{"compound": "MgGeO3", "space_group": "C2/m, #12", "method": "MACE-MPA-0 (machine-learned potential)", "wavenumber of the lowest-lying optical phonon at the Brillouin zone centre (negative if imaginary) [cm-1]": 131.6}
{"compound": "Cd6Se5Te", "space_group": "P3m1, #156", "method": "r²SCAN", "cell length a [Å]": 4.390, "cell length c [Å]": 21.49}
{"compound": "Ti2CSn MAX phase", "space_group": "P63/mmc", "system": "(11-20) surface, 7.9 Å film", "method": "GGA-PBE", "avg. NN distance rNN [Å]": 2.271, "film thickness (nucleus to nucleus) [Å]": 6.723, "minimum interatomic distance [Å]": 2.021}
{"compound": "AgCu2Al3(100)", "space_group": "C2, #5", "system": "slab thickness = 4.5 Å", "method": "optB88-vdW", "calculated E_gap [eV]": 0.0}
{"compound": "NbMoSSe3", "space_group": "P3m1, #156", "system": "substitutional iodine impurity at the selenium site (ISe) (site 1 of 3), sublattice concentration 1/12", "method": "PBE+D3(BJ)", "substitutional energy [eV]": 0.5}
{"compound": "LaMn2Ge2(101)", "space_group": "I4/mmm, #139", "system": "slab thickness = 11.3 Å", "method": "MACE-MPA-0 (machine-learned potential)", "specific surface energy [J/m^2]": 1.2}
{"compound": "TiSi", "system": "(010)-oriented film, ca. 8 Å thick, outermost titanium exchanged for zirconium", "method": "GGA-PBEsol", "average DOS within approximately ±0.2 eV of the Fermi level [states/eV per atom]": 0.644}
{"compound": "ordered SnS1.5Se0.5", "space_group": "P1, #1", "system": "substitutional niobium impurity at the tin site (NbSn) (site 3 of 4), sublattice concentration 1/8", "method": "LDA", "remark": "doubtful: the moment doesn't fit the electron count, so bands are partly filled on this k-mesh", "total spin moment ms of the cell [μB]": 0.515, "max. atomic spin moment ms [μB]": 0.194}
{"compound": "SrIrO3", "space_group": "Cmcm, #63", "method": "GGA-PBEsol", "average DOS within approximately ±0.4 eV of the Fermi level [states/eV per atom]": 0.492, "spin polarization near the Fermi level [%]": -5.73, "max. atomic spin moment ms [μB]": 0.213}
{"compound": "MgZn2", "space_group": "Cmcm, #63", "method": "GGA-PBEsol", "calculated E_gap [eV]": 0.0, "experimental value": "MgZn2 (phase not stated): band gap 0 eV (metallic, no gap)"}
{"compound": "Cu2NI(100)", "space_group": "C2, #5", "system": "slab thickness = 7.0 Å", "method": "PET-OMat-S (machine-learned potential)", "specific surface energy [J/m^2]": 0.3}
{"compound": "K4NiPdAs4", "space_group": "C2/m, #12", "method": "r²SCAN", "cell volume per atom [A^3/atom]": 27}
{"compound": "Pb2ZrTiO6", "space_group": "P4mm", "method": "LDA+U", "calculated E_gap [eV]": 2.4}
{"compound": "In2GaAlN4", "space_group": "R3m", "system": "(11-20) surface, 8.3 Å film", "method": "SCAN", "remark": "doubtful: it includes the strain energy of another functional's geometry", "specific surface energy [J/m^2]": 1.5}
{"compound": "MoReS4", "space_group": "Cm", "system": "sheet, 1 layer", "method": "MACE-MPA-0 (machine-learned potential)", "remark": "doubtful: it includes the strain energy of another functional's geometry", "heat of formation [eV per atom]": -0.6}
{"compound": "GeIn2Te4", "system": "nanosheet", "method": "LDA", "E_vac − EF [eV]": 5.4}
{"compound": "AlGa5As6(010)", "space_group": "Cm, #8", "system": "slab thickness = 12.2 Å", "method": "r²SCAN", "VBM depth below vacuum [eV]": 5.3}
{"compound": "Ta2Mo2S5Te3", "space_group": "Cm", "system": "In substituting for Mo (12-fold site), 25% In", "method": "PBE+D3(BJ)", "remark": "doubtful: the average over energy may be far from the value at the Fermi level itself, and can even change the other way", "average DOS within approximately ±0.4 eV of the Fermi level [states/eV per atom]": 0.334}
{"compound": "GaAlO3", "space_group": "Cm, #8", "method": "r²SCAN", "cell volume per atom [A^3/atom]": 10}
{"compound": "Mo2SeTe3", "space_group": "P3m1", "system": "Bi substituting for Se, 1 in 4", "method": "rev-vdW-DF2", "cell length a [Å]": 3.505, "cell length c [Å]": 13.72, "average distance from the dopant site to its 3 nearest neighbors [Å]": 2.827, "per-atom volume change ΔV/V0 [%]": 1.136}
{"compound": "HfSeS", "space_group": "P3m1", "system": "Ga substituting for Hf (site 1 of 2), 1 in 8", "method": "PBE+D3(BJ)", "substitutional energy [eV]": 4.0}
{"compound": "CoFe", "system": "(010)-oriented film, roughly 12 Å in thickness, a {110} face of the cubic parent, outermost iron substituted with manganese", "method": "GGA-PBEsol", "calculated E_gap [eV]": 0.0}
{"compound": "CsRbPtCl6(110)", "space_group": "F-43m, #216", "system": "slab thickness = 7.4 Å", "method": "GGA-PBE", "VBM depth below vacuum [eV]": 6.8}
{"compound": "BaCu3Ga4", "space_group": "P4/mmm, #123", "system": "neutral native barium interstitial (Ba_i), cell size N_atoms = 32", "method": "GGA-PBE", "maximum change in position of a host atom [Å]": 1.555}